Simulation summary

When CuZn2As2O8 in P-1 is calculated with r2SCAN+U, the bulk modulus B is 86 GPa.
We ran Boltzmann equation in r2SCAN on LiBC in P63/mmc (temperature: 300) and found that its avg. lattice thermal conductivity (LTC) at 300 K with the r2SCAN meta-GGA is 95.6 W/(m·K), its minimum over directions of the lattice thermal conductivity κl at 300 K from r2SCAN Boltzmann transport is 27.18 W/(m·K), its κph anisotropy ratio (max/min, 300 K, r2SCAN-BTE) is 4.77, its ⟨Γ/ω⟩ (phonon BTE, r2SCAN, 300 K) is 0.70 % and its ratio of coherence conductivity κc to total lattice thermal conductivity κL at 300 K (BTE with the r2SCAN functional) is 0.39 %.
We ran DFT (r2SCAN) on AlAuSi2As4 in I-4 and found that its mass density is 5.44 g/cm³, its decomposition energy (negative if stable) is 81 meV/atom and its energy of cohesion is 3.65 eV per atom.
We ran hybrid DFT (HSE06) on LiNaKAs in P63mc and found that its lattice thermal conductivity κa at 300 K (Boltzmann transport, HSE06 hybrid functional) is 2.00 W/(m·K), its κL along b at 300 K (BTE, HSE06) is 2.00 W/(m·K), its BTE-predicted c-direction phonon thermal conductivity κph at 300 K in HSE06 is 0.90 W/(m·K), its mean free path above which phonons carry half of the heat at 300 K (Boltzmann transport, HSE06) is 16.3 nm, its isotopically pure mean κL at 300 K (HSE06, BTE) is 1.65 W/(m·K) and its Γ_4ph/Γ_total of heat-carrying modes (300 K, BTE, HSE06) is 12.3 %.
We ran a learned potential, harmonic, on a structure that the potential relaxed and DFT didn't on Pt3BaGe2 in P6/mmm and found that its minimum optical mode frequency at Γ from a machine-learning force field (MLFF, imaginary modes negative) is 27 cm^-1, its ω_max(Γ) (MLIP, no LO-TO splitting) is 213 cm^-1, its lowest cell-doubling zone-boundary phonon frequency (MLIP, imaginary modes shown as negative) is 29 cm^-1, its largest imaginary phonon frequency from a machine-learning potential (given as negative, 0 if none) is 0 cm^-1, its MLIP maximum phonon frequency is 233 cm^-1 and its average vibrational frequency calculated with a machine-learned force field is 112 cm^-1.
When Pd2Se2S in Pmmn is calculated with r2SCAN+rVV10, the mass density is 6.04 g/cm³, the decomposition energy (negative if stable) is 75 meV/atom and the energy of cohesion is 3.78 eV per atom.
When HgYBaLi5Sb4 in P3m1 is calculated with r2SCANh, the formation energy from the elements is -0.90 eV per atom.
We ran DFT (r2SCAN) on Zr4N5 in I4/m and found that its net spin moment is 0.00 Bohr magnetons per atom.